DFT results

[AMSET without the carriers' screening of phonons (r2SCAN's bands fitted to HSE06's, with spin-orbit coupling)] Ag2HgSiTe4 (space group I-4), temperature: 600, bands: hse06, carriers: holes, doping: 19: AMSET hole drift mobility at T = 600 K = 24 cm2/V·s, AMSET-calculated p-type mobility at 600 K along the axis with the second-highest mobility = 22 cm2/V·s, Fröhlich scattering fraction for holes in the impurity-free crystal at 600 K = 93 %, inverse hole lifetime due to polar phonons in the impurity-free crystal at 600 K = 111.7 per ps, μh (p = 10¹⁹ cm⁻³, 600 K, AMSET) = 22 cm2/V·s, hole conductivity σp from AMSET (10¹⁹ holes/cm³, 600 K) = 36 S/cm